{"compound": "monoclinic ordered SnSe1.25S0.75", "space_group": "Cm, No. 8", "system": "antimony-on-sulfur substitution (site 1 of 3), substitution level 1/6", "method": "DFT (r2SCAN)", "lattice constant a [Å]": 13.02, "b-axis lattice constant [Å]": 7.647, "c-axis lattice parameter [Å]": 7.713, "average distance from the dopant site to its 3 nearest neighbors [Å]": 2.935, "ΔV/V (per-atom volumes) [%]": 1.196}
{"compound": "ZrSiC2", "space_group": "P3m1", "system": "La substituting for Zr (site 1 of 2), 1 in 8", "method": "DFT (PBE)", "lattice constant a [Å]": 3.355, "c-axis lattice parameter [Å]": 11.31, "average distance from the dopant site to its 4 nearest neighbors [Å]": 2.363, "ΔV/V (per-atom volumes) [%]": 2.321}
{"compound": "MnCuSb", "space_group": "F-43m", "system": "As substituting for Sb, 1 in 8", "method": "DFT (PBEsol)", "remark": "not the ground state", "lattice constant a [Å]": 5.943, "average distance from the dopant site to its 4 nearest neighbors [Å]": 2.485, "ΔV/V (per-atom volumes) [%]": -1.511}
{"compound": "2H-SiC", "observed": "a = 3.076, c = 5.048 Å (wurtzite, 298 K), density 3.18 g/cm³ (α (2H), single crystal, whiskers)", "method": "DFT (PBEsol)", "lattice constant a [Å]": 3.081, "c-axis lattice parameter [Å]": 5.057, "mass per unit volume [g/cm3]": 3.202, "mean NN distance [Å]": 1.887, "d_min (non-H atoms only) [Å]": 1.887}
{"compound": "BaS", "space_group": "I4/mmm", "system": "Sb substituting for S, under +1% of biaxial strain in the (001) plane, 25% Sb", "method": "DFT (PBEsol)", "lattice constant a [Å]": 4.544, "c-axis lattice parameter [Å]": 6.573, "average distance from the dopant site to its 6 nearest neighbors [Å]": 3.303, "ΔV/V (per-atom volumes) [%]": 3.851}
{"compound": "trigonal Cd3SSeTe", "space_group": "P3m1, No. 156", "method": "DFT (PBEsol)", "lattice constant a [Å]": 4.336, "c-axis lattice parameter [Å]": 10.66}
{"compound": "trigonal InGa4AlSb6", "space_group": "P3m1, No. 156", "system": "cadmium-on-gallium substitution (site 2 of 4), substitution level 1/12", "method": "DFT (PBE)", "lattice constant a [Å]": 4.453, "c-axis lattice parameter [Å]": 21.82, "average distance from the dopant site to its 4 nearest neighbors [Å]": 2.801, "ΔV/V (per-atom volumes) [%]": 0.708}
{"compound": "orthorhombic LiBiO2", "space_group": "Pmm2, No. 25", "system": "biaxially strained by +4.5% in the ordered crystal's own (100) plane", "method": "PBE+D3(BJ)", "lattice constant a [Å]": 3.729, "b-axis lattice constant [Å]": 4.117, "c-axis lattice parameter [Å]": 3.712}
{"compound": "Y4MgZnSe8", "space_group": "I-4m2", "method": "DFT (PBE)", "lattice constant a [Å]": 8.209, "c-axis lattice parameter [Å]": 11.60}
{"compound": "t-Se", "system": "substitutional antimony, substitution level 1/27", "method": "PBE+D3(BJ)", "lattice constant a [Å]": 4.066, "c-axis lattice parameter [Å]": 5.158, "average distance from the dopant site to its 2 nearest neighbors [Å]": 2.677, "ΔV/V (per-atom volumes) [%]": 0.773}
{"compound": "monoclinic TiNb2TaC4", "space_group": "P2/m, No. 10", "system": "tungsten-on-tantalum substitution, substitution level 1/4", "method": "DFT (r2SCAN)", "lattice constant a [Å]": 5.427, "b-axis lattice constant [Å]": 3.136, "c-axis lattice parameter [Å]": 5.431, "average distance from the dopant site to its 6 nearest neighbors [Å]": 2.194, "ΔV/V (per-atom volumes) [%]": -0.547}
{"compound": "monoclinic B6N5P", "space_group": "Cm, No. 8", "method": "DFT (PBE)", "lattice constant a [Å]": 10.02, "b-axis lattice constant [Å]": 2.664, "c-axis lattice parameter [Å]": 6.442}
{"compound": "orthorhombic Au2PbP2", "space_group": "Cmcm, No. 63", "system": "tin-on-phosphorus substitution, substitution level 1/12", "method": "DFT (PBE)", "lattice constant a [Å]": 3.371, "b-axis lattice constant [Å]": 11.65, "c-axis lattice parameter [Å]": 11.45, "average distance from the dopant site to its 4 nearest neighbors [Å]": 2.568, "ΔV/V (per-atom volumes) [%]": 3.823}
{"compound": "Nb2GeSe", "space_group": "Imm2", "method": "DFT (PBE)", "lattice constant a [Å]": 3.430, "b-axis lattice constant [Å]": 3.554, "c-axis lattice parameter [Å]": 11.68, "mass per unit volume [g/cm3]": 7.871, "mean NN distance [Å]": 2.632, "mean Nb–neighbor distance (6 nearest neighbors) [Å]": 2.642}
{"compound": "ZrTaC2", "space_group": "R-3m", "system": "Hf substituting for Zr, 1 in 7", "method": "DFT (PBE)", "lattice constant a [Å]": 3.231, "c-axis lattice parameter [Å]": 15.92, "average distance from the dopant site to its 6 nearest neighbors [Å]": 2.318, "ΔV/V (per-atom volumes) [%]": -0.243}
{"compound": "RuNiSi4", "space_group": "P4/mmm", "method": "DFT (PBE)", "lattice constant a [Å]": 3.887, "c-axis lattice parameter [Å]": 5.666, "mass per unit volume [g/cm3]": 5.279, "mean NN distance [Å]": 2.376, "shortest nearest-neighbor distance [Å]": 2.361}
{"compound": "B2 ZrRu", "space_group": "Pm-3m", "system": "W substituting for Zr, 1 in 16", "method": "DFT (PBE)", "lattice constant a [Å]": 3.259, "average distance from the dopant site to its 8 nearest neighbors [Å]": 2.765, "ΔV/V (per-atom volumes) [%]": -1.008}
{"compound": "monoclinic ordered Ge0.25Si0.75", "space_group": "Cm, No. 8", "method": "DFT (PBE)", "lattice constant a [Å]": 14.56, "b-axis lattice constant [Å]": 3.904, "c-axis lattice parameter [Å]": 6.756, "conventional-cell β [degrees]": 117.7}
{"compound": "ZnIn2S4", "system": "two-dimensional structure", "method": "DFT (PBE)", "lattice constant a [Å]": 3.915, "thickness between the outermost atoms [Å]": 9.685}
{"compound": "CsCl-type MgLi", "method": "DFT (PBEsol)", "lattice constant a [Å]": 3.409, "mass per unit volume [g/cm3]": 1.309, "mean NN distance [Å]": 2.952, "shortest nearest-neighbor distance [Å]": 2.952}
{"compound": "orthorhombic TiTa2Al9", "space_group": "Fmmm, No. 69", "method": "DFT (PBEsol)", "lattice constant a [Å]": 5.408, "b-axis lattice constant [Å]": 8.529, "c-axis lattice parameter [Å]": 16.21, "mass per unit volume [g/cm3]": 5.796, "mean NN distance [Å]": 2.694, "mean Ti–neighbor distance (12 nearest neighbors) [Å]": 2.804}
{"compound": "2H-MoS2", "space_group": "P63/mmc", "observed": "a = 3.16, c = 12.295 Å (hexagonal MoS2 type)", "method": "rev-vdW-DF2", "lattice constant a [Å]": 3.167, "c-axis lattice parameter [Å]": 12.32}
{"compound": "trigonal NiCuAl3", "space_group": "P3m1, No. 156", "method": "DFT (PBEsol)", "lattice constant a [Å]": 4.062, "c-axis lattice parameter [Å]": 4.885, "mass per unit volume [g/cm3]": 4.833, "mean NN distance [Å]": 2.425, "shortest nearest-neighbor distance [Å]": 2.406}
{"compound": "SnGeSi2O8", "space_group": "Cmm2", "system": "In substituting for Si (site 1 of 2), 1 in 4", "method": "DFT (PBE)", "lattice constant a [Å]": 6.431, "b-axis lattice constant [Å]": 6.467, "c-axis lattice parameter [Å]": 5.936, "average distance from the dopant site to its 6 nearest neighbors [Å]": 2.112, "ΔV/V (per-atom volumes) [%]": 7.891}